low-density non-crystalline InGaZnO4 (mass density 5.53 g/cm³), O atom (bonded to 2 In, 1 Ga and 1 Zn; 3.50 Å from the defect) at interstitial H (charge +1; as a hydroxyl; nearest metals Zn at 2.5 Å, Ga at 2.7 Å, In at 2.8 Å, Zn at 2.9 Å and Zn at 3.0 Å) by r²SCAN (remark: such values missed their lab check; a learned potential made the glass) => ¹⁷O QCC (C_Q) 1.16 MHz, quadrupolar asymmetry parameter ηQ 0.74